Computed values

- In4P2SbAs [P-4m2], periodic 1/1 multilayer: PET-MAD-S 1.6+D3(BJ) (machine-learned potential) C44 34.88 GPa, Poisson's ratio (Voigt–Reuss–Hill average) 0.309, hardness (Vickers, empirical estimate) 3.849 GPa, aggregate compressional wave velocity V_P 4.170 km s⁻¹, aggregate shear-wave velocity V_S 2.193 km s⁻¹, Debye temperature derived from elastic moduli 240.1 K
- NiMnCd2S4 [P3m1], periodic 1/1 multilayer: SevenNet-0 (machine-learned potential) C44 9.07 GPa, Poisson's ratio (Voigt–Reuss–Hill average) 0.382, aggregate compressional wave velocity V_P 3.949 km s⁻¹, aggregate shear-wave velocity V_S 1.726 km s⁻¹, Debye temperature derived from elastic moduli 206.6 K
- LaSrGe4 [P6/mmm], periodic 1/1 multilayer: PET-OMAD-S (machine-learned potential) C44 29.63 GPa, Poisson's ratio (Voigt–Reuss–Hill average) 0.392
- ZrHfCN [P-6m2], periodic 2/2 multilayer: MACE-MPA-0 (machine-learned potential) C44 103.1 GPa, Poisson's ratio (Voigt–Reuss–Hill average) 0.262, aggregate compressional wave velocity V_P 6.510 km s⁻¹, aggregate shear-wave velocity V_S 3.699 km s⁻¹, Debye temperature derived from elastic moduli 527.1 K
- ReW3 [P4_2/mmc]: MACE-MPA-0 (machine-learned potential) C44 74.68 GPa, maximum phonon frequency at Γ (simulation cell) 221.2 cm^-1, Poisson's ratio (Voigt–Reuss–Hill average) 0.366, aggregate compressional wave velocity V_P 4.881 km s⁻¹, aggregate shear-wave velocity V_S 2.240 km s⁻¹, Debye temperature derived from elastic moduli 298.2 K [experimental value: W0.75Re0.25 (alloy, A2 (bcc), Im-3m): Debye temperature = 351 K (calorimetric, low-temperature limit)]
- In2AgCuS4 [P-4m2], periodic 1/1 multilayer: MACE-MPA-0+D3(BJ) (machine-learned potential) C44 22.70 GPa
- Al2LaBaSi2 [P6/mmm], periodic 2/2 multilayer: PET-OMAD-S (machine-learned potential) C44 33.92 GPa
- BiInCuPd [P3m1]: PET-MAD-S 1.6 (machine-learned potential) C44 40.01 GPa, maximum phonon frequency at Γ (simulation cell) 199.1 cm^-1, Poisson's ratio (Voigt–Reuss–Hill average) 0.385, aggregate compressional wave velocity V_P 3.349 km s⁻¹, aggregate shear-wave velocity V_S 1.450 km s⁻¹, Debye temperature derived from elastic moduli 178.3 K